r2SCAN shifted to the HSE06 gap gives Na3Np2TaN6 [C2/m, #12] a computed offset of the absorption onset above the band gap of 0.14 eV, a direct absorption edge (α = 10 μm⁻¹) of 0.75 eV, a direct-transition absorption coefficient α(589 nm) of 8.6 per μm and a η_max of an ideal 0.5 μm thick solar cell (direct transitions only) of 16.7 %. r2SCAN+rVV10 shifted to the HSE06 gap gives Rb2CeNd2Se6 [C2/m, #12] (remark: 4f levels left out) a computed offset of the absorption onset above the band gap of 0.17 eV, a direct absorption edge (α = 10 μm⁻¹) of 2.57 eV, a direct-transition absorption coefficient α(589 nm) of 0.00 per μm and a η_max of an ideal 0.5 μm thick solar cell (direct transitions only) of 16.3 %. r2SCAN shifted to the HSE06 gap with spin–orbit coupling gives K2YAcTe4 [P2/m, #10] a computed offset of the absorption onset above the band gap of 0.59 eV, a direct absorption edge (α = 10 μm⁻¹) of 2.79 eV, a direct-transition absorption coefficient α(589 nm) of 0.015 per μm and a η_max of an ideal 0.5 μm thick solar cell (direct transitions only) of 9.7 %. r2SCAN+rVV10 shifted to the HSE06 gap predicts that C4O8N8Cl4 [P2_1/c, #14] has a computed offset of the absorption onset above the band gap of 0.04 eV, a direct absorption edge (α = 10 μm⁻¹) of 3.38 eV, a direct-transition absorption coefficient α(589 nm) of 0.00 per μm and a η_max of an ideal 0.5 μm thick solar cell (direct transitions only) of 4.0 %. r2SCAN+rVV10 shifted to the HSE06 gap predicts that Li3YPu2Te6 [C2/m, #12] has a computed offset of the absorption onset above the band gap of 0.31 eV, a direct absorption edge (α = 10 μm⁻¹) of 2.58 eV, a direct-transition absorption coefficient α(589 nm) of 4.3 per μm and a η_max of an ideal 0.5 μm thick solar cell (direct transitions only) of 21.1 %. r2SCAN shifted to the HSE06 gap gives NaAgPdCl6 [P4_2nm, #102] a computed offset of the absorption onset above the band gap of 0.03 eV, a direct absorption edge (α = 10 μm⁻¹) of 1.37 eV, a direct-transition absorption coefficient α(589 nm) of 32 per μm and a η_max of an ideal 0.5 μm thick solar cell (direct transitions only) of 32.6 %. r2SCAN+rVV10 shifted to the HSE06 gap gives FrNaTe [P4/nmm, #129] a computed offset of the absorption onset above the band gap of 0.15 eV, a direct absorption edge (α = 10 μm⁻¹) of 3.50 eV, a direct-transition absorption coefficient α(589 nm) of 0.00 per μm and a η_max of an ideal 0.5 μm thick solar cell (direct transitions only) of 9.3 %. r2SCAN+rVV10 shifted to the HSE06 gap predicts that SrBiBS4 [C2/m, #12] has a computed offset of the absorption onset above the band gap of 0.34 eV, a direct absorption edge (α = 10 μm⁻¹) of 3.06 eV, a direct-transition absorption coefficient α(589 nm) of 0.00 per μm and a η_max of an ideal 0.5 μm thick solar cell (direct transitions only) of 7.3 %.